r²SCAN predicts that Y2In on GaN(10-10) has an interfacial energy of -1.24 J/m². r²SCAN predicts that a film of MoSi₂ on Si (111) has an interfacial energy of 1.71 J/m². r²SCAN gives a film of Zr₂Pd on AlN (101̄0) an interfacial energy of 1.11 J/m². r²SCAN predicts that a film of Mo₃Ge on 3C-SiC (100) has an interfacial energy of 2.45 J/m². r²SCAN predicts that a film of Pt on ZnO (0001) has an interfacial energy of 1.40 J/m². r²SCAN predicts that a film of PtSn₄ on Ge (110) has an interfacial energy of 0.62 J/m². r²SCAN predicts that a film of Pd₂Si on CdTe (110) has an interfacial energy of 0.81 J/m². r²SCAN gives a film of PdTe on ZnSe (001) an interfacial energy of 0.79 J/m².